r²SCAN+rVV10 with HSE06 band edges gives substitutional C on the Sb site in AgK2Sb (Cmcm) an unpaired electron number in the q = +1 state of 2, an unpaired electron number in the q = 0 state of 1 and an unpaired electron number in the q = -1 state of 0.00.
r2SCAN gives the (001) surface of Cl2MgO8 (P21/c) (terminated by a half-occupied layer of O, with a half-occupied layer of O, a half-occupied layer of Cl, a half-occupied layer of O, a half-occupied layer of O and Mg beneath, from the bulk band edges) an E_vac − E_CBM of 2.68 eV.